Simulation summary

crystal & symmetry & system & method & result \\
\hline
SrLi2GeS2Se2 & C2 & -2% equibiaxial strain in (001) & DFT-PBEsol & lowest optical phonon at the zone centre (negative if imaginary) 80.82 cm⁻¹; mean electronic relative permittivity 5.772; long-wavelength refractive index (mean over directions) 2.403 \\
Gd3GaC & Pm-3m & - & MACE-MPA-0 (machine-learned potential) & highest zone-centre vibration of the computed cell 412.5 cm⁻¹ \\